We ran LDA on a (10-10)-cut slab of In2Sc3Mg (~9 Å slab cut parallel to {211} of the cubic parent structure, with Pb occupying the outermost In sites) and found that its density of states within about 0.2 eV of the Fermi level is 1.103 states/eV per atom. When the (010) surface of ScTi2N3 [Immm] (6.4 Å film) is calculated with LDA, the work function is 3.13 eV. When CoAg2Cu [R3m] is calculated with PET-OMat-S (machine-learned potential), the formation energy is 0.24 eV per atom. When the (101) surface of WRh2 [I41/amd] (7.6 Å film) is calculated with LDA, the work function is 4.92 eV. We ran PET-MAD-S 1.6+D3(BJ) (machine-learned potential) on Fr2NaAsBr6 [Fm-3m] and found that its volume is 33.2 Å³ per atom. We ran PBEsol on a substitutional In impurity at the Al site in Al3NiTa2 [R-3m] (1-in-12 replacement) and found that its substitution energy is 1.51 eV. When Pt2LaSrP2 [P-3m1] is calculated with HSE06, the computed band gap is 0.00 eV. We ran r²SCAN+rVV10 on Sr substituting for Ba in BaAg2BiAs [P4/nmm] (1 in 8) and found that its density of states within about 0.4 eV of the Fermi level is 0.245 states/eV per atom. When a neutral Ir vacancy (site 2 of 2) in Y5Ir2Pb [Fmmm] (32-atom cell, from the pure elements) is calculated with HSE06 (remark: doubtful: it includes the strain energy of another functional's geometry), the formation energy is 2.38 eV. When ZnHg5SeTe5 [P1] is calculated with LDA, the computed gap between filled and empty levels is 0.000 eV. We ran PBEsol on the (0 0 1) facet of Ga2Nb3C [P4132] (slab thickness = 7.0 Å) and found that its computed band gap is 0.00 eV. We ran HSE06 on Bi2O2Se [C2/c] and found that its computed smallest direct gap is 2.165 eV. We ran EAM (force field) on the (1 1 0) facet of B2 zirconium cobalt [Pm-3m] (slab thickness = 11.1 Å) (remark: not the ground state) and found that its surface energy is 1.99 J/m². When Ge9Si [I-4] is calculated with r2SCAN, the lattice constant a is 8.930 Å and the lattice constant c is 5.647 Å. When the (0 1 0) facet of HgGeSe [P21/m] (slab thickness = 5.9 Å) is calculated with LDA, the ionization energy is 5.03 eV. When the (1 0 0) facet of Ni2PtFe [I-4m2] (slab thickness = 3.6 Å) is calculated with r²SCAN+rVV10, the work function is 4.93 eV. When Sr4NiO6 [R-3c] is calculated with DD-RSH-CAM, the computed widest gap near the Fermi level is 4.196 eV and the computed gap between filled and empty levels is 4.196 eV. We ran PBEsol on a substitutional Ni impurity at the Co site (6-fold site) in Co4LaB [P6/mmm] (x_Ni = 4.17%) and found that its lattice constant a is 5.058 Å, its lattice constant c is 6.734 Å, its mean distance from the doped site to its 6 nearest neighbours is 2.442 Å and its change in volume per atom is -0.007 %. Experiment gives undoped BeO (P63mc) a band gap of 10.59 eV (ground-state structure, not zinc-blende; at Γ). When the neutral Be self-interstitial in beryllium oxide [P63/m] (36 atoms per supercell) is calculated with HSE06, the computed widest gap near the Fermi level is 4.835 eV and the computed gap between filled and empty levels is 4.835 eV. When a neutral Cd vacancy defect (site 1 of 4) in Cd7S5Se2 [I-4m2] (28-atom simulation cell, with respect to the elemental phases) is calculated with GAM (remark: doubtful: it includes the strain energy of another functional's geometry), the formation energy is 3.40 eV. We ran HSE06+D3(BJ) on Ga2In2SSe3 [Pm] and found that its computed band gap is 1.45 eV. We ran N12 on a substitutional Li impurity at the Pd site in Sn3PdSr2 [Fmmm] (1-in-4 replacement) (remark: doubtful: it includes the strain energy of another functional's geometry) and found that its substitution energy is 0.58 eV. When a neutral Ar interstitial in KLiPdCl6 [P312] (27-atom cell, from the pure elements) is calculated with MACE-MPA-0 (machine-learned potential), the formation energy is 0.27 eV. We ran PBEsol on the (100) surface of VMoRu [P4/nmm] (6.0 Å film) and found that its surface energy is 3.15 J/m².